Ni3Sn4 (C2/m), Ni3Sn4-type structure, axes b < c < a, β = 105°, in shear on (100) along [010], other stresses relaxed
functional: RPBE
Cauchy shear stress at 1.4% shear strain: 0.62 GPa
Cauchy shear stress at 3.5% shear strain: 1.56 GPa
Cauchy shear stress at 7% shear strain: 3.04 GPa
Cauchy shear stress at 10.5% shear strain: 4.37 GPa
Cauchy shear stress at 14% shear strain: 5.52 GPa
Cauchy shear stress at 17.5% shear strain: 6.44 GPa

BAs (F-43m), under a constant hydrostatic pressure of 8 GPa, in shear on (111) along [11-2], other stresses relaxed, stress and strain counted from the hydrostatic state
functional: r2SCAN
Cauchy shear stress at 21% shear strain: 17.8 GPa
Cauchy shear stress at 24.5% shear strain: 18.9 GPa
Cauchy shear stress at 28% shear strain: 19.8 GPa
Cauchy shear stress at 31.5% shear strain: 20.3 GPa
Cauchy shear stress at 35% shear strain: 21.0 GPa
Cauchy shear stress at 38.5% shear strain: 21.4 GPa

AlNi3 (Pm-3m, no. 221), L12 structure, in shear on (111) along [1-10], other stresses relaxed
functional: PBEsol
Cauchy shear stress at 17.5% shear strain: 5.06 GPa
Cauchy shear stress at 19.2% shear strain: 4.95 GPa
Cauchy shear stress at 21% shear strain: 4.73 GPa